Calculated properties

r2SCAN on HSE06 geometries gives B on Si's site next to interstitial Ni in diamond cubic Si in Fd-3m (charge 0, spin 1/2, about Cs symmetry, nucleus: Si with 4 Si at 2.35 to 2.37 Å, 4.68 Å from the atom with the most spin) (remark: another electronic state than HSE06's) a net spin on the atom (in its Voronoi cell) of 0.012 electrons.
r2SCAN on r2SCAN+rVV10 geometries gives a free-standing (001) film of 6 cation layers cut from antipolar orthorhombic (Pbca) ZrO2 (indexed on a 10.1 × 5.3 × 5.1 Å cell, bare, doped with 1 Ge for Zr per 53 Å² cell, dopants in the outermost cation layer) (remark: the same calculation in r2SCAN+rVV10 missed its lab check) a segregation energy from the film's middle (negative if favorable) of -1.172 eV per Ge.
r2SCAN gives an O atom (bonded to 1 Ga and 2 Zn; 3.22 Å from the defect) at interstitial H (charge -1; as H on metal; nearest metals Zn at 1.6 Å, Ga at 2.9 Å, Zn at 3.0 Å, Zn at 3.2 Å and Ga at 3.4 Å) in amorphous Ga-Zn oxide (Ga:Zn = 1:2) (remark: such values missed their lab check; a learned potential made the glass; usually not the lowest form at this charge) a quadrupole coupling C_Q of ¹⁷O of 4.05 MHz and a field-gradient asymmetry η of 0.46.
r2SCAN predicts that a Ga atom (bonded to 4 O; to 5 O without the defect; 2.32 Å from the defect) at an O vacancy (charge +2; the missing O was bonded to 2 In and 2 Ga; nearest metals Ga at 2.3 Å, In at 2.4 Å, Ga at 2.4 Å, In at 2.4 Å and Ga at 3.3 Å) in indium gallium oxide (amorphous, 1 In per 2 Ga) (remark: not checked against measurements; a learned potential made the glass; without the cell's charged background, about 0.2 eV higher per unit of positive charge; with the core hole its sign may differ) has an initial-state Ga 1s binding-energy shift (relative to its element's mean in the defect-free film) of -0.12 eV and an initial-state Ga 1s binding-energy shift (relative to the same atom without the defect) of 0.01 eV.